Q: What does MACE-MPA-0 (machine-learned potential) give for Ba2Sr2SbBiO (space group I4mm) (1 + 1 superlattice)?
A: The bulk modulus is 32 GPa.

Task: estimate the DFT-PBEsol result for Mn2Co4SiGe (space group #129) (2 + 2 superlattice).
Answer: bulk modulus 235 GPa

Q: What does MACE-MPA-0 (machine-learned potential) give for BaMg2Co (space group #63)?
A: The bulk modulus is 32 GPa.

Task: estimate the MACE-MPA-0+D3(BJ) (machine-learned potential) result for CsGdSeS (space group #13) (2 + 2 superlattice).
Answer: bulk modulus 38 GPa

Q: What does PET-OMAD-S (machine-learned potential) give for Ru3AsP (space group #156) (1 + 1 superlattice)?
A: The bulk modulus is 211 GPa.

Task: estimate the MACE-MPA-0 (machine-learned potential) result for CrWMn2O8 (space group #38) (1 + 1 superlattice).
Answer: bulk modulus 44 GPa

Q: What does PET-MAD-S 1.6 (machine-learned potential) give for BSiGeAs (space group #81) (2 + 2 superlattice)?
A: The bulk modulus is 99 GPa.

Task: estimate the PET-OMat-S (machine-learned potential) result for Gd2VAsO8 (space group #51) (2 + 2 superlattice).
Answer: bulk modulus 116 GPa

Task: estimate the SevenNet-l3i5 (machine-learned potential) result for MgSc2O (space group R-3m).
Answer: bulk modulus 115 GPa

Task: estimate the PET-OMat-S (machine-learned potential) result for HfZr6In (space group #187).
Answer: bulk modulus 92 GPa

Q: What does DFT-r2SCAN give for KBaSb (space group #194)?
A: The bulk modulus is 24 GPa.

Task: estimate the MACE-MPA-0+D3(BJ) (machine-learned potential) result for RbKH2S2O6 (space group #2) (2 + 2 superlattice).
Answer: bulk modulus 21 GPa

Task: estimate the DFT-r2SCAN result for InSn (space group #123) (3 + 3 superlattice).
Answer: bulk modulus 36 GPa

Q: What does SevenNet-0 (machine-learned potential) give for BaWNiAs2 (space group #119)?
A: The bulk modulus is 57 GPa.

Q: What does SevenNet-l3i5 (machine-learned potential) give for BaSrAu2Si2 (space group #187) (1 + 1 superlattice)?
A: The bulk modulus is 58 GPa.

Task: estimate the PET-OMat-S (machine-learned potential) result for YScAu2Cd2 (space group #99) (2 + 2 superlattice).
Answer: bulk modulus 78 GPa

Q: What does HSE12 give for SrLiP (space group #187)?
A: The bulk modulus is 46 GPa.

Q: What does PET-OMat-S (machine-learned potential) give for Sr2LiAgIn4Sn2 (space group Aem2) (2 + 2 superlattice)?
A: The bulk modulus is 35 GPa.

Q: What does MACE-MPA-0 (machine-learned potential) give for MnPdAl2 (space group #123) (remark: doubtful: it relaxed to a cell whose proportions differ from the given one's by over 8%)?
A: The bulk modulus is 112 GPa.

Q: What does EAM (force field) give for Ti2TaMoCu2 (space group #11) (2 + 2 superlattice)?
A: The bulk modulus is 125 GPa.

Q: What does MACE-MPA-0 (machine-learned potential) give for SnPbBiSbO4Cl2 (space group #8) (2 + 2 superlattice)?
A: The bulk modulus is 41 GPa.

Q: What does PET-OMat-S (machine-learned potential) give for SrNiSnGe2 (space group #107)?
A: The bulk modulus is 66 GPa.

Task: estimate the PET-MAD-S 1.6 (machine-learned potential) result for Mg2TaPd3 (space group #123).
Answer: bulk modulus 110 GPa

Q: What does PET-OMAD-S (machine-learned potential) give for CuAl2Ru2 (space group #13) (2 + 2 superlattice)?
A: The bulk modulus is 180 GPa.